DFT results

Q: What does rev-vdW-DF2 give for the reaction Ta(HI)N* → TaN* + HI* on N-terminated ε-TaN(10-11) (remark: the saddle is mainly another motion than the bond's breaking; further bonds break past the saddle)?
A: The r(Ta···I) of the scissile bond in the transition structure is 2.93 Å, the magnitude of the imaginary frequency at the transition state in the rigid-slab approximation is 612 1/cm, the net adsorbate charge at the transition state from Bader analysis is 0.07 e and the ZPE correction to Ea,fwd is -0.08 eV.